m-hafnium oxide, Sn–La complex (Sn_Hf–La_Hf), ground-state configuration in each charge state | DFT (r2SCAN) (remark: not checked against measurements) | relaxation volume (charge 0): 15.4 Å³
surface SiH₃CH₃ splitting into CH₃ and SiH₃, all adsorbed, on Ru/Si-terminated CsCl-type RuSi(110) precovered with 14.4 Si per nm², surface cell area 0.97 nm² | harmonic transition-state theory on rev-vdW-DF2 (remark: this method missed its lab check on clean surfaces' barriers; the surface itself rearranges; the layer rearranges into a higher form than its reference, and a lower one may exist) | log10 of the backward rate constant in s⁻¹ (300 °C, per site at unit coverages): -9.2
wurtzite-type GaN with zinc substituted on 12.5% and germanium on 12.5% of the cation sites, fully relaxed Ga₃₆Zn₆Ge₆N₄₈ supercell, one special quasi-random structure | r²SCAN+rVV10 (remark: not checked against measurements) | electromechanical coupling kt²: 1.4 %
In-Ga-Zn oxide (amorphous, 1:4:1 metal atomic ratio), Zn atom (bonded to 4 O; to 5 O without the defect; 3.51 Å from the defect) at an O vacancy (charge +2; the missing O was bonded to 2 Ga and 1 Zn; nearest metals Zn at 2.0 Å, Ga at 2.4 Å, Ga at 3.0 Å, Zn at 3.5 Å and In at 3.6 Å) | HSE06 on r²SCAN geometries (remark: such values missed their lab check; a learned potential made the glass) | quadrupole coupling C_Q of ⁶⁷Zn: 32.9 MHz
B migration along the hcp Ru (202̄1)[12̄10] symmetric tilt GB | RPBE (remark: the same calculation in r2SCAN missed its lab check) | migration barrier of the interstitial B (along [1-210]): 0.91 eV | migration barrier of the interstitial B (along [10-1-4]): 3.11 eV
uncovered (111) face of copper, surface Cu atom (bonded to 9 Cu, and to Sn of the adsorbate; 0.2 Å below the adsorbate-free surface's top heavy atom) beside intact adsorbed Sn(OMe)4, adsorption density 1.14 nm⁻² | PBEsol ΔSCF on r²SCAN+rVV10 geometries (remark: its lab check passed, but had no case like this; partly dissociated, with a bond stretched by over 18%) | core-level Cu 2p3/2 binding energy (from the Fermi level, calibrated to one measured line): 933.06 eV | core-level Cu 2p3/2 binding-energy shift (relative to the substrate's own line): 0.25 eV
the reaction CH3CH2I* → C2H5* + I* on Ir(111) precovered with 11.6 F per nm², 1.03 nm² cell | optB88-vdW//rev-vdW-DF2 (remark: the same calculation in rev-vdW-DF2 missed its lab check on clean surfaces' barriers; any barrier to entering the layer is left out) | energy of the transition state relative to the gas-phase reactant: -2.03 eV
InGaZnO4 (R3m) with V on 11.1% of the In sites (1.4×10²¹ cm⁻³), crystal with Ga and Zn in separate layers, periodic array of neutral dopants, at the undoped r2SCAN lattice, site symmetry m, no spin-orbit coupling | TASK on r²SCAN geometries (remark: not checked against measurements; another form is close in energy, and other methods may prefer it; the relaxation didn't fully converge) | dopant scattering potential for electrons (rms matrix element times cell volume, between states 0.73 Å⁻¹ apart and 1.51 eV from the band edge): 46 eV Å³
tellurium-I, substitutional C impurity (C_Te) | DD-RSH-CAM (remark: an unsure finite-size correction; a charge may not be stable; unreliable, as a larger cell changes the relaxation energy greatly; this method missed its lab check on levels) | relaxation energy (hole capture at charge -2): 0.14 eV
corundum (alumina), C–C complex (C_O–C_O), charge -1, spin 1/2, about C1 symmetry, nucleus: O with 4 Al at 1.87 to 1.93 Å, 2.81 Å from the atom with the most spin | hybrid DFT (HSE06) | principal ¹⁷O hyperfine value (smallest in size): -8.69 MHz | principal ¹⁷O hyperfine value (middle in size): -8.71 MHz | principal ¹⁷O hyperfine value (largest in size): -16.3 MHz | core-polarization part of the isotropic ¹⁷O hyperfine coupling: 1.74 MHz
amorphous ternary oxide containing gallium and zinc in a mole ratio of 1 to 2, O atom (bonded to 2 Ga and 1 Zn; 2.85 Å from the defect) at an O vacancy with one H 4.0 Å away (charge -1; as H on metal; the missing O was bonded to 1 Ga and 2 Zn; the metals nearest to the vacant site are Zn at 1.4 Å, Zn at 1.7 Å, Ga at 2.1 Å, Ga at 3.1 Å and Zn at 3.2 Å) | DFT (r2SCAN) (remark: not checked against measurements; a learned potential made the glass; metals trap two of the electrons, and in HSE06 such forms are almost never as stable as charge +1; without the cell's charged background, about 0.2 eV higher per unit of positive charge; with the core hole its sign may differ) | initial-state O 1s binding-energy shift (relative to its element's mean in the defect-free film): 0.06 eV | initial-state O 1s binding-energy shift (relative to the same atom without the defect): 0.06 eV
reaction Rh(EtCp)(cod)* → Rh(cyclo[CH2CH2CHCHCH2CHCHCH])(EtCp)* + H* on Rh(211) precovered with 7.9 O per nm², 1.78 nm² cell, cod: 1,5-cyclooctadiene | r²SCAN+rVV10//rev-vdW-DF2 (remark: the same calculation in rev-vdW-DF2 missed its lab check on clean surfaces' barriers; the layer rearranges into a higher form than its reference, and a lower one may exist; the slab's lower magnetic state isn't used; it binds differently on the clean surface) | energy of the transition state less that on the clean surface, both relative to the gas: 2.30 eV
solid C12H24B3N3 (SMILES C1CCN2B(C1)N1CCCCB1N1CCCCB21), type: molecular crystal, space group: C2/c, Z (primitive): 4, model: ordered (actual crystal disordered) | rev-vdW-DF2 (remark: this method missed its lab check on differences between like compounds; this functional's sublimation energies depend on the pseudopotentials) | static sublimation energy (no vibrations): 124.6 kJ/mol | sublimation enthalpy at 298 K (estimated as the static energy minus 2RT): 119.6 kJ/mol | energy to separate the crystal into unrelaxed molecules: 127.7 kJ/mol | energy change of a free molecule on relaxing from its shape in the crystal: -3.1 kJ/mol
NiSi (Pnma), free-standing 1.28 nm thick (100) film, 20 atomic layers, both faces Si-terminated and cut 0.87 Å above the next Ni layer, with 5.4 F atoms/nm² adsorbed in an ordered layer on the top face | PBEsol on rescaled r²SCAN geometries (remark: this method missed its lab check on elements' work functions) | work function (mean of the top and bottom faces): 5.38 eV
wurtzite AlN (P63mc), interstitial Al, charge 0, Cs symmetry, atom: the defect's Al, with 3 N and 6 Al as neighbours | RPBE at r²SCAN's lattice | single-atom (Einstein) wavenumber (stiffest axis, with all other atoms held, 72-site cell, one k-point): 551 cm-1
In-Ga-Zn oxide (amorphous, 3:1:1 metal atomic ratio), O atom (bonded to 1 In, 1 Ga and 2 Zn; 2.56 Å from the defect) at an O vacancy holding one H (charge -1; as H on metal; the missing O was bonded to 2 In and 2 Zn; nearest metals Zn at 1.9 Å, In at 2.2 Å, In at 2.3 Å, Zn at 2.3 Å and Zn at 3.0 Å) | LAK on r²SCAN geometries (remark: such values missed their lab check; a learned potential made the glass; it may ionize in a larger cell; metals trap two of the electrons, and in HSE06 such forms are almost never as stable as charge +1) | quadrupole coupling C_Q of ¹⁷O: 2.80 MHz
the fourth transition state in the aqueous cleavage of the Si-N bond of Si(NH2)2(OH)-N(SiH3)2 (a cluster model of silicon nitride) by H3PO4 with H3O⁺, 3 further explicit waters, etchant at 1 mol/L, its parts already together, associative path; at this point: H transfer | ωB97M-V/SMD//B3LYP-D4 | Si-N Wiberg bond order (bond to the leaving group): 0.54 | intrinsic atomic orbital charge on the central Si: 1.75 e | intrinsic atomic orbital charge on the leaving N: -1.22 e
vanadium carbide (VC) (Fm3̄m, cubic), B bound to the V vacancy, B adjacent to 4 C, with C of the host shifted off the regular lattice sites | DFT (r2SCAN) (remark: run without spin, though r2SCAN would give the crystal moments) | Bader charge of B: 1.84 e | Bader volume of B: 2.4 Å³
1L-SnSe₂ on polar 1L-In₂Te₃ (α-In₂Se₃ type), cells: 2×2 on √3×√3, twist: 30°, polar layer: strained to match, dipole away from SnSe₂, sixfold side at the interface | optB86b-vdW (remark: not checked against measurements) | electrostatic potential step (vacuum above minus below): -0.934 V
Ge(100)-(2×1) with singly H-capped dimer atoms and 0.8 O/nm² adsorbed, reaction H2O(g) → O(surface) + H2(g), 1.28 nm² surface cell | r²SCAN+rVV10 (remark: this method missed its lab check on metals) | mean reaction energy (from zero up to this coverage): -0.02 eV
one H2 molecule on free-standing graphene with a divacancy whose 4 rim atoms each carry one H | RPBE-D3(0) on r²SCAN+rVV10 geometries (remark: r2SCAN+rVV10 missed its lab check on the few such cases measured) | adsorption energy (in its physisorption well, negative if bound): -0.079 eV
gaseous W(CO)3(PH3), name: tricarbonyl(phosphine)tungsten | binary-encounter-Bethe (BEB) theory on G0W0 levels//ωB97X-D3(BJ) (remark: not checked against measurements) | total electron-impact ionization cross section at 50 eV: 20.4 Å² | total electron-impact ionization cross section at 70 eV: 21.5 Å² | total electron-impact ionization cross section at 100 eV: 21.0 Å² | total electron-impact ionization cross section at 200 eV: 16.8 Å² | total electron-impact ionization cross section at 500 eV: 10.0 Å² | total electron-impact ionization cross section at 1000 eV: 6.10 Å²
ordered Hf₀.₅Zr₀.₅O₂ (Pc, monoclinic), N–Al complex (N_O–Al_Zr), polar orthorhombic phase, Hf and Zr in alternate (001) planes, charge +1, spin 1/2, on the O site with 1 Hf and 2 Zr at a mean 2.11 Å, about C1 symmetry, nucleus: O with 1 N at 1.41 Å, 1 Zr at 2.16 Å and 1 Hf at 2.26 Å, 1.41 Å from the atom with the most spin | hybrid DFT (HSE06) | net p spin on the atom (in its PAW sphere): 0.068 electrons
a shorted capacitor of polar (Pca21) Hf0.5Zr0.5O2 (111) between Ru(0001) electrodes, 6 cation planes thick, ordered alloy, hcp Ru strained to fit the film, abrupt single-domain model, polarization counted from cubic fluorite, with Sn in place of all the outermost cations at its top interface | r²SCAN+rVV10 (remark: not checked against measurements) | difference between the polarities in the two interfaces' mean electron barrier (polarized up minus down): -0.32 eV | energy difference between the polarities (polarized up minus down): -0.37 J/m² | voltage on the top electrode that makes both polarities equally stable (to first order): 0.61 V
Zr segregant at the coincidence interface between Mo(110) and β-Si₃N₄(0001), solute coverage 1 atom per 1.05 nm², 15:2 coincidence cell, 19.5° rotation, Si₃N₄ strained 3.6% and 1.5% | RPBE (remark: not checked against measurements; an idealized interface, with no sites tried inside the Si3N4) | segregation energy from a substitutional site in bulk Mo (negative if bound) (most stable site): -1.47 eV
Cl-terminated Si₀.₅Ge₀.₅(100)-(2×1) (one Cl per dimer atom), O atom (bonded to O, and to Si of the surface; O-O 1.51 Å, O-surface Si 1.66 Å) of intact adsorbed O2, adsorption density 0.82 nm⁻² | r²SCAN ΔSCF on r²SCAN+rVV10 geometries (remark: one random arrangement of the alloy; at best metastable, as a reacted form is lower; a bond of the surface opens; less sure, as electrons probably drifted into a level that the hole pulls down) | core-level O 1s binding energy (from the vacuum level of the adsorbate-free surface, calibrated to one measured line): 537.62 eV
substitutionally O-doped InAlP₂ (P-4m2, 6.25% of P sites, 1.4×10²¹ cm⁻³), ordered alloy, neutral dopants in a periodic supercell, undoped r2SCAN lattice parameters, without SOC | LAK on r²SCAN geometries (remark: not checked against measurements) | theoretical mean energy of the lowest majority-spin impurity band in the gap (above the valence band edge): 0.55 eV | theoretical bottom of the lowest majority-spin impurity band in the gap (above the valence band edge): 0.25 eV | theoretical top of the lowest majority-spin impurity band in the gap (above the valence band edge): 0.63 eV | filling of the lowest majority-spin impurity band in the gap: 100 % | share on O of the lowest majority-spin impurity band in the gap: 11 % | share on O's neighbors of the lowest majority-spin impurity band in the gap: 41 %
B4 zinc oxide, substitutional Cu on the Zn site (Cu_Zn), M_tot = 2 μ_B at q = +1, M_tot = 1 μ_B at q = 0 | DD-r²SCAN | transition level above valence band (+1/0): 0.55 eV | transition level below conduction band (+1/0): 2.80 eV
Ga₂O₃ in the amorphous state, Ga atom (bonded to 5 O at 1.83 to 2.22 Å), sample 8, generated by quenching, no defect introduced | DFT (r2SCAN) (remark: such values missed their lab check; a learned potential made the glass) | quadrupole coupling C_Q of ⁷¹Ga: 21.6 MHz | field-gradient asymmetry η: 0.62
GaN in the flat-layer P6_3/mmc-type hexagonal structure (planarity imposed), with Be on 4.17% and Hf on 4.17% of cation sites, fully relaxed Ga₄₄Be₂Hf₂N₄₈ supercell, one special quasi-random structure | r²SCAN+rVV10 (remark: not checked against measurements) | energy relative to the wurtzite phase: 431.5 meV per formula unit
molybdenum (Mo) (Im3̄m, cubic), substitutional-interstitial W-C pair (W on the Mo site), 108-site cell, d_pair = 4.84 Å, 1 host neighbor in common, CN(C–Mo) = 6 | PBEsol on rescaled r²SCAN geometries (remark: not checked against measurements) | binding energy (positive if they attract): 0.010 eV
C5H5N adsorbed on clean Au(111), molecularly adsorbed at 0.86 per nm² | vdW-DF2 (remark: the same calculation in r2SCAN+rVV10 missed its lab check; the real surface's reconstruction is left out) | adsorption energy (negative if bound): -0.60 eV